{"compound": "hexagonal Ni2In", "space_group": "P63/mmc", "method": "r2SCAN meta-GGA", "reflectance (450 nm) [%]": 34, "reflectance (550 nm) [%]": 45, "reflectance (633 nm) [%]": 54, "reflectance (650 nm) [%]": 55}